First-principles data

With DFT (PBEsol), we obtain for B2 TiCo (Pm-3m) a total magnetic moment per atom of 0.37 μB/atom.